DFT results

Compound, Theory, Remark, Thermochemical threshold energy at 0 K [eV]
gas-phase dissociative ionization e⁻ + Ru(allyl)Br(CO)3 → RuBr(CO)3 + allyl⁺ + 2 e⁻, B2GP-PLYP-D3(BJ)//ωB97X-D3(BJ), not checked against measurements, 10.86